First-principles data

We ran r²SCAN on C<sub>3</sub>Hf<sub>4</sub>Pd (R-3m, no. 166) and found that its Hf 5d partial density of states at the Fermi level per eV per Hf atom is 0.43, its Pd 4d partial density of states at the Fermi level per eV per Pd atom is 0.26 and its C 2p partial density of states at the Fermi level per eV per C atom is 0.081.
When FePdPtRh (I-4m2, no. 119) is calculated with r²SCAN, the Fe 3d partial density of states at the Fermi level per eV per Fe atom is 0.37, the Rh 4d partial density of states at the Fermi level per eV per Rh atom is 0.77, the Pd 4d partial density of states at the Fermi level per eV per Pd atom is 0.30 and the Pt 5d partial density of states at the Fermi level per eV per Pt atom is 0.35.
We ran r²SCAN on As<sub>2</sub>LaRh (Cmcm, no. 63) and found that its La 5d partial density of states at the Fermi level per eV per La atom is 0.27, its La 4f partial density of states at the Fermi level per eV per La atom is 0.086, its Rh 4d partial density of states at the Fermi level per eV per Rh atom is 0.38, its As 4s partial density of states at the Fermi level per eV per As atom is 0.033 and its As 4p partial density of states at the Fermi level per eV per As atom is 0.22.
We ran r²SCAN on Ga<sub>3</sub>GeNiY (I4mm, no. 107) and found that its Y 4d partial density of states at the Fermi level per eV per Y atom is 0.42, its Ni 3d partial density of states at the Fermi level per eV per Ni atom is 0.38, its Ga 4s partial density of states at the Fermi level per eV per Ga atom is 0.089, its Ga 4p partial density of states at the Fermi level per eV per Ga atom is 0.22, its Ge 4s partial density of states at the Fermi level per eV per Ge atom is 0.071 and its Ge 4p partial density of states at the Fermi level per eV per Ge atom is 0.26.
When Au<sub>4</sub>CoZn<sub>5</sub> (P4/mmm, no. 123) is calculated with r²SCAN, the Co 3d partial density of states at the Fermi level per eV per Co atom is 0.35, the Au 5d partial density of states at the Fermi level per eV per Au atom is 0.047 and the Zn 3d partial density of states at the Fermi level per eV per Zn atom is 0.005.
We ran r2SCAN+rVV10 on La2SnSe (I41/amd) and found that its La 5d partial density of states at the Fermi level per eV per La atom is 0.21, its La 4f partial density of states at the Fermi level per eV per La atom is 0.045, its Sn 5s partial density of states at the Fermi level per eV per Sn atom is 0.001, its Sn 5p partial density of states at the Fermi level per eV per Sn atom is 0.31 and its Se 4p partial density of states at the Fermi level per eV per Se atom is 0.030.
When V2CrIr5 (Pbam) is calculated with r²SCAN, the V 3d partial density of states at the Fermi level per eV per V atom is 0.66, the Cr 3d partial density of states at the Fermi level per eV per Cr atom is 0.41 and the Ir 5d partial density of states at the Fermi level per eV per Ir atom is 0.30.
When In<sub>3</sub>NiSc<sub>8</sub> (P6<sub>3</sub>mc, no. 186) is calculated with r²SCAN, the Sc 3d partial density of states at the Fermi level per eV per Sc atom is 0.62, the Ni 3d partial density of states at the Fermi level per eV per Ni atom is 0.27, the In 5s partial density of states at the Fermi level per eV per In atom is 0.006 and the In 5p partial density of states at the Fermi level per eV per In atom is 0.15.
We ran r²SCAN on Mo2CuGa5 (P-4m2) and found that its Mo 4d partial density of states at the Fermi level per eV per Mo atom is 0.41, its Cu 3d partial density of states at the Fermi level per eV per Cu atom is 0.039, its Ga 4s partial density of states at the Fermi level per eV per Ga atom is 0.001 and its Ga 4p partial density of states at the Fermi level per eV per Ga atom is 0.016.
When AgCeI<sub>6</sub> (P-1, no. 2) is calculated with r2SCAN+rVV10, the Ag 4d partial density of states at the Fermi level per eV per Ag atom is 0.25, the Ce 5d partial density of states at the Fermi level per eV per Ce atom is 0.019, the Ce 4f partial density of states at the Fermi level per eV per Ce atom is 0.22 and the I 5p partial density of states at the Fermi level per eV per I atom is 0.24.
We ran r²SCAN on YInSn2 (P4/mmm) and found that its Y 4d partial density of states at the Fermi level per eV per Y atom is 0.45, its In 5s partial density of states at the Fermi level per eV per In atom is 0.14, its In 5p partial density of states at the Fermi level per eV per In atom is 0.22, its Sn 5s partial density of states at the Fermi level per eV per Sn atom is 0.064 and its Sn 5p partial density of states at the Fermi level per eV per Sn atom is 0.34.
When BaV2As2 (I4/mmm) is calculated with r²SCAN, the Ba 5d partial density of states at the Fermi level per eV per Ba atom is 0.17, the V 3d partial density of states at the Fermi level per eV per V atom is 0.75, the As 4s partial density of states at the Fermi level per eV per As atom is 0.013 and the As 4p partial density of states at the Fermi level per eV per As atom is 0.13.